Simulation summary

Task: estimate the transition-state theory on optB88-vdW//r2SCAN+rVV10 result for tris(acetylacetonato)ruthenium adsorbed on clean ruthenium (0001) surface (cell footprint 1.57 nm², gas pressure set to 10 Pa) (remark: not checked against measurements; crowded by its periodic images; the adsorbed molecule has a nearly broken bond).
Answer: log10 of the equilibrium fractional coverage by the intact molecule, ignoring reactions (250 °C) 0.0

Q: What does optB88-vdW//r2SCAN+rVV10 give for the reaction Ru(EtCp)(NC4H4) → C11H12NRu* + H* (by C-H scission, on the surface's metal atoms; Ru(EtCp)(NC4H4) = (ethylcyclopentadienyl)(pyrrolyl)ruthenium) on bare TiN(100) surface (1.16 nm² surface unit cell) (remark: r2SCAN+rVV10 missed its lab check on barriers; a structure isn't fully relaxed)?
A: The transition-state energy (relative to the separated reactants) is -0.58 eV and the largest barrier from a minimum on the path itself is 2.07 eV.

Q: What does optB88-vdW//r2SCAN+rVV10 give for bis(ethylcyclopentadienyl)ruthenium adsorbed on a full inhibitor layer of aniline (bound by aniline + OH* → C6H6N* + H2O; 4.6 per nm²), less one molecule per cell, on hydroxyl-covered (-111) face of monoclinic-phase HfO2 with 2.3 singly coordinated and 2.3 bridging OH species per nm² (1.31 nm² surface unit cell) (remark: not checked against measurements)?
A: The molecular adsorption energy (negative if bound) is -1.03 eV.

Q: What does transition-state theory on HSE06-D3(BJ)//r2SCAN+rVV10 give for the reaction O-[C3H9Si]* + TiI4 → O-TiI3* + [C3H9Si]I at a full inhibitor layer of (dimethylamino)trimethylsilane (bound by SiMe3(NMe2) + H* → SiC3H9* + C2H7N; 0.7 per nm²) on methyl-functionalized amorphous SiO2 (model of SiOCH) with 2.8 Si-CH3/nm² and 1.4 OH/nm² (cell footprint 1.45 nm², gas pressure set to 10 Pa) (remark: not checked against measurements; one patch of a glass that a learned potential made; the slab may have a lower form; with estimated vibrations)?
A: The log10 of the net rate per site in s⁻¹, ignoring competing reactions (250 °C) is -12.7, the log10 of the net rate per site in s⁻¹, ignoring competing reactions (400 °C) is -10.0 and the log10 of the net rate per site in s⁻¹, ignoring competing reactions (550 °C) is -8.2.

Task: estimate the transition-state theory on ωB97M-V//r2SCAN+rVV10 result for the reaction O-H* + GaCl3 → O-GaCl2* + HCl at a full inhibitor layer of (dimethylamino)trimethylsilane (bound by SiMe3(NMe2) + H* → SiC3H9* + C2H7N; 2.7 per nm²) on a-Al2O3 slab with 7.2 surface OH per nm² (cell footprint 1.11 nm², gas pressure set to 10 Pa) (remark: not checked against measurements; one patch of a glass that a learned potential made; the slab has a lower form; with estimated vibrations).
Answer: log10 of the reverse rate constant in s⁻¹ (250 °C) 8.4, Arrhenius activation energy of desorption of the gaseous product (250 °C) 0.24 eV and log10 of the rate constant of desorption of the gaseous product in s⁻¹ (250 °C) 12.6

Q: What does transition-state theory on HSE06-D3(BJ)//r2SCAN+rVV10 give for the reaction MoCl5 → MoCl4* + Cl* (opening one of the surface's Si-Si bonds) on Si(110), with one H on each top Si atom (1.25 nm² cell, gas at 10 Pa) (remark: r2SCAN+rVV10 missed its lab check on sticking probabilities; a higher saddle may lie on the way; a spin crossing wasn't calculated; its electronic state is in doubt; other bonds change too; with estimated vibrations)?
A: The log10 of the rate constant of the reaction from the adsorbed state in s⁻¹ (250 °C) is 1.3.

Q: What does r2SCAN+rVV10 give for the reaction O-H* + Mo(MeCp)(CO)2(NO) → O-Mo(CO)2(NO)* + MeCpH (Mo(MeCp)(CO)2(NO) = dicarbonyl(methylcyclopentadienyl)(nitrosyl)molybdenum) on amorphous WO3 with 4.1 OH per nm² (a model of tungsten's native oxide) (1.46 nm² cell) (remark: one patch of a glass that a learned potential made)?
A: The H-C distance at the transition state (a bond that the reaction forms) is 1.35 Å, the Mo-O distance at the transition state (a bond that the reaction forms) is 3.22 Å, the O-H distance at the transition state (a bond that the reaction breaks) is 1.34 Å, the Mo-C distance at the transition state (a bond that the reaction breaks, shortest of 5) is 2.35 Å, the Mo-C distance at the transition state (a bond that the reaction breaks, longest of 5) is 2.40 Å and the lower bound on the transition state's imaginary frequency is 1084 cm-1.

Task: estimate the transition-state theory on rev-vdW-DF2//r2SCAN+rVV10 result for the reaction Si-H* + MoCl5 → Si-MoCl4* + HCl on β-Si3N4(0001) with 6.0 Si-H and 6.0 NH per nm² (1.50 nm² cell, gas at 10 Pa) (remark: this method missed its lab check on sticking probabilities; an approximate top, which may be no true saddle; includes a rearrangement of the surface; the adsorbed molecule has a nearly broken bond).
Answer: log10 of the net rate per site in s⁻¹, ignoring competing reactions (150 °C) -7.9, log10 of the net rate per site in s⁻¹, ignoring competing reactions (250 °C) -6.5, log10 of the net rate per site in s⁻¹, ignoring competing reactions (350 °C) -5.5 and log10 of the net rate per site in s⁻¹, ignoring competing reactions (450 °C) -4.8

Q: What does transition-state theory on HSE06-D3(BJ)//r2SCAN+rVV10 give for the reaction Hf(NMe2)4 → Hf(NMe2)3* + NMe2* (Hf(NMe2)4 = tetrakis(dimethylamido)hafnium) at a full inhibitor layer of pyridine (bound by pyridine → C5H4N* + H*; 2.0 per nm²) on amorphous MoO3 slab with a surface OH density of 4.1 per nm², modeling the native oxide on molybdenum (cell footprint 1.46 nm², gas pressure set to 10 Pa) (remark: not checked against measurements; a surface atom is drawn up, over an unknown barrier; from a constrained structure, not a true saddle; its electronic state is in doubt; one patch of a glass that a learned potential made; with estimated vibrations)?
A: The log10 of the rate constant of the reaction from the adsorbed state in s⁻¹ (250 °C) is 0.6.

Task: estimate the transition-state theory on r2SCAN+rVV10 result for the reaction [C4H9S]* + WOCl4 → Cl* + [C4H9S]WOCl3 at a full inhibitor layer of butanethiol (bound by BuSH → C4H9S* + ½ H2; 6.1 per nm²) on bare W(110) (1.48 nm² cell, gas at 10 Pa) (remark: not checked against measurements; from a constrained structure, not a true saddle; the adsorbed precursor is ionized, so this holds only at about one per cell; the top may be a constrained point on the way into the layer; with estimated vibrations).
Answer: log10 of the net rate per site in s⁻¹, ignoring competing reactions (250 °C) -26.8, log10 of the net rate per site in s⁻¹, ignoring competing reactions (400 °C) -21.0 and log10 of the net rate per site in s⁻¹, ignoring competing reactions (550 °C) -17.3

Q: What does transition-state theory on rev-vdW-DF2//r2SCAN+rVV10 give for the reaction MoF6 → MoF4* + F* + F* at a full inhibitor layer of pyridine (bound by pyridine → C5H4N* + ½ H2; 4.6 per nm²) on bare Mo(110) (1.54 nm² cell, gas at 10 Pa) (remark: not checked against measurements; each molecule is taken to wait as the bound ion; from a constrained structure, not a true saddle; the adsorbed precursor is ionized, so this holds only at about one per cell; the inhibitors move aside, over an unknown barrier; the top may be a constrained point on the way into the layer; with estimated vibrations)?
A: The Arrhenius activation energy of the reaction from the adsorbed state (400 °C) is 1.00 eV, the log10 of the rate constant of the reaction from the adsorbed state in s⁻¹ (400 °C) is 4.6 and the log10 of the forward rate per site in s⁻¹, ignoring the reverse reaction (400 °C) is 4.0.

Task: estimate the r2SCAN+rVV10 result for the reaction Mo(NMe2)3* + H2 → MoH(NMe2)2* + HNMe2 on Cu2O(100) with 5.6 bridging OH per nm² (a model of copper's native oxide), carrying the product of O-H* + Mo(NMe2)4 → O-Mo(NMe2)3* + HNMe2 (1.43 nm² surface unit cell) (remark: a structure isn't fully relaxed).
Answer: length of the new Mo-H bond in the product 1.70 Å

Task: estimate the transition-state theory on r2SCAN+rVV10 result for tetrakis(dimethylamido)hafnium adsorbed on a full inhibitor layer of butylphosphonic acid (bound by BuPO3H2 → PC4H10O3* + ½ H2; 5.4 per nm²) on clean cobalt (0001) surface (cell footprint 1.47 nm², gas pressure set to 10 Pa) (remark: not checked against measurements; with estimated vibrations).
Answer: log10 of the equilibrium fractional coverage by the intact molecule, ignoring reactions (250 °C) -10.5